Calculated properties

| crystal | space group | system | method | strain component in the direction normal to (001) [%] |
|---|---|---|---|---|
| elemental iron | I4/mmm, No. 139 | biaxially strained by -0.5% in the (001) plane | PBE | 0.387 |